Computed values

Task: estimate the DFT (PBE) result for delta-TaN [Fm-3m].
Answer: DOS near EF (about ±0.2 eV) 0.422 states/eV per atom

Q: What does DFT (PBEsol) give for Cr3PtN [Pm-3m] (+2.4% biaxial strain in the (111) plane)?
A: The DOS near EF (about ±0.2 eV) is 1.353 states/eV per atom, the DOS spin polarization near EF is 5.43 %, the max. atomic spin moment ms is 0.431 μB, the E_strain is 19.55 meV atom⁻¹ and the average in-plane stress (tensile positive) is 11.61 GPa.